Computed values

DFT-r2SCAN predicts that tetragonal Tl2AlF5 in P4/mmm, no. 123 has a hole self-trapping energy of 1.25 eV, a STH level depth of 3.21 eV and a hole polaron hopping barrier of 0.53 eV. DFT-r2SCAN gives orthorhombic RbNbB2O6 in Pna21, no. 33 a hole self-trapping energy of 0.88 eV and a STH level depth of 2.69 eV. DFT-r2SCAN predicts that paratellurite (TeO2) has a hole self-trapping energy of 0.36 eV and a STH level depth of 0.94 eV. DFT-r2SCAN gives wurtzite AlN (remark: no self-trapped carrier was found) a hole self-trapping energy of 0.00 eV. DFT-r2SCAN gives alpha-cristobalite SiO2 in P41212 a hole self-trapping energy of 0.54 eV and a STH level depth of 1.87 eV. DFT-r2SCAN predicts that monoclinic HfSi2O6 in C2/c, no. 15 has a hole self-trapping energy of 0.83 eV, a STH level depth of 2.36 eV and a depth of the small hole polaron state localised on oxygen of 2.36 eV. DFT-r2SCAN predicts that GaAl3N4 in Pm (remark: no self-trapped carrier was found) has a hole self-trapping energy of 0.00 eV. r2SCAN+rVV10 gives monoclinic Y2O2(SO4) in C2/c, no. 15 a hole self-trapping energy of 0.81 eV and a STH level depth of 2.24 eV. DFT-r2SCAN predicts that tetragonal HgBeF4 in I41/a, no. 88 has a hole self-trapping energy of 0.98 eV and a STH level depth of 3.44 eV. DFT-r2SCAN predicts that HfSnO4 in Cmmm has a hole self-trapping energy of 0.31 eV and a STH level depth of 1.40 eV. DFT-r2SCAN predicts that tetragonal AlGeAsO6 in P42nm, no. 102 has a hole self-trapping energy of 0.09 eV and a STH level depth of 0.87 eV. DFT-r2SCAN predicts that wurtsalt ZnZrN2 (remark: no self-trapped carrier was found) has a hole self-trapping energy of 0.00 eV. DFT-r2SCAN gives cubic Ba2AlTaO6 in Fm-3m, no. 225 a hole self-trapping energy of 0.31 eV and a STH level depth of 1.20 eV. DFT-r2SCAN predicts that monoclinic CsAlS2 in C2/c, no. 15 has a hole self-trapping energy of 0.23 eV and a STH level depth of 1.01 eV. DFT-r2SCAN predicts that monoclinic (NH4)3Zn5In2F15 in C2, no. 5 has a hole self-trapping energy of 1.37 eV and a STH level depth of 2.96 eV. DFT-r2SCAN gives triclinic ordered Zn2Ga0.5Al2.5S6 in P1, no. 1 a hole self-trapping energy of 1.05 eV and a STH level depth of 2.24 eV. r2SCAN+rVV10 gives orthorhombic GeF2 in P212121, no. 19 a hole self-trapping energy of 1.33 eV and a STH level depth of 3.08 eV. DFT-r2SCAN predicts that rhombohedral SnF3 in R-3, no. 148 has a hole self-trapping energy of 1.49 eV and a STH level depth of 3.02 eV. DFT-r2SCAN predicts that Zn2Ta2NF11 in I4/mmm has a hole self-trapping energy of 1.54 eV and a STH level depth of 3.24 eV. DFT-r2SCAN predicts that orthorhombic SmAlO3 has a hole self-trapping energy of 0.41 eV and a STH level depth of 1.52 eV. r2SCAN+rVV10 predicts that Cs2GeCl4 in P21212 has a hole self-trapping energy of 1.05 eV and a STH level depth of 2.50 eV. DFT-r2SCAN gives monoclinic Na3Mg2TaO6 in C2/m, no. 12 a hole self-trapping energy of 0.76 eV and a STH level depth of 2.26 eV. DFT-r2SCAN gives tetragonal PbSeO4 in I41/a, no. 88 a hole self-trapping energy of 0.25 eV and a STH level depth of 1.45 eV. r2SCAN+rVV10 predicts that α-HfMo2O8 has a hole self-trapping energy of 0.95 eV and a STH level depth of 2.39 eV.